Computed values

| formula | symmetry | system | experiment | theory | result |
|---|---|---|---|---|---|
| Gd2SiO5 | P21/c | - | density 6.71 g/cm³ (Ce-activated scintillator) | r²SCAN | density ρ 6.77 g/cm^3; energy above the lowest-energy combination of other phases -39 meV/atom; cohesive energy E$_c$ 6.93 eV atom⁻¹ |
| La$_2$Ni$_4$ZnGe$_3$ | P$\bar{4}$m2, #115 | - | - | r²SCAN | volume 17.0 Å³ per atom |
| Ba$_4$ZnSn$_{11}$O$_{16}$(001) surface | Pm, #6 | - | - | r²SCAN | surface formation energy 0.37 J m-2 |
| TlGaTe2 | I4/mcm | - | band gap 1.2 eV (indirect) | HSE06 | calculated E$_g$ 1.01 eV |
| ZrNb3C4 | R-3m | - | - | PBEsol | volume 11.4 Å³ per atom |
| BaOsGa$_3$ | Pm$\bar{3}$m, #221 | - | - | r²SCAN | volume 22.8 Å³ per atom |
| Zr$_{10}$ReSb$_5$(100) surface | I422, #97 | - | - | RPBE | RPBE molecular adsorption energy of N$_2$ -2.71 eV |
| Ti$_4$GeN$_2$ | Cmcm, #63 | - | - | r²SCAN | modulus of rigidity 115 GPa; tensile modulus 289 GPa |
| Ca$_2$Mg$_2$P$_3$ | C2/m, #12 | elements: metals | - | r²SCAN | minimum site-exchange energy of two unlike atoms 1.72 eV |
| Ti$_2$SnO$_6$ | P$\bar{3}$1m, #162 | neutral oxygen monovacancy, at the O-rich extreme | - | r²SCAN | defect formation energy 4.22 eV |
| Ba$_2$Ti$_{13}$O$_{22}$ | Cc, #9 | - | - | r2SCAN+U | density ρ 4.85 g/cm^3; energy above the lowest-energy combination of other phases -27 meV/atom |
| Cd$_3$Te$_2$Se | Cc, #9 | - | - | derived from HSE06, and from the study of doping limits (r2SCAN+rVV10, against HSE06's band edges) | energy span from the hole-doping limit to the electron-doping limit 2.16 eV |
| ordered In$_{0.5}$Al$_{0.5}$N | Pna2$_1$, #33 | carbon interstitial | - | r2SCAN, against HSE06's band edges | donor ionization energy 0.04 eV; deepest defect transition level, from the nearer of the VBM and CBM 1.28 eV |
| PrMn$_2$GeSi | I4mm, #107 | - | - | r²SCAN | volume 18.6 Å³ per atom |
| K$_2$Sn(OH)$_6$ | R$\bar{3}$, #148 | - | - | HSE06 | calculated E$_g$ 5.71 eV |
| Cu$_4$MnTe$_4$ | I$\bar{4}$2m, #121 | - | - | r²SCAN | ΔE$_f$ -0.18 eV atom⁻¹ |
| InAl$_2$P$_3$(132) surface | Imm2, #44 | - | - | r²SCAN | surface formation energy 0.92 J m-2 |
| Ba$_3$PbO$_4$ | Pmn2$_1$, #31 | - | - | r²SCAN | O vacancy formation energy E$_{vac}$ at the surface 4.42 eV |
| IrAl3 | P63/mmc | (20-21) surface | - | r²SCAN | WF 4.04 eV |
| SbN | Cmc2$_1$, #36 | - | - | r2SCAN+rVV10 | volume 18.4 Å³ per atom |
| YTh4 | Immm | - | - | r²SCAN | density ρ 10.47 g/cm^3; energy above the lowest-energy combination of other phases 37 meV/atom; cohesive energy E$_c$ 5.54 eV atom⁻¹; electronic density of states at the Fermi level N(E$_F$) 1.35 per eV per atom |
| Ba3SnO4 | Pmn21 | - | - | evGW0 from r2SCAN | evGW0 direct band gap 4.36 eV |
| Sc2InTe | P63/mmc | - | - | r2SCAN+rVV10 | volume 25.2 Å³ per atom |
| AgCuCdSiTe$_4$ | I$\bar{4}$, #82 | - | - | HSE06 | calculated E$_g$ 1.17 eV |